compound; functional; shortest Ir-Ir contact [angstrom]
Σ75 (7-51)[11-2] symmetric tilt grain boundary in fcc Ir; r²SCAN; 2.50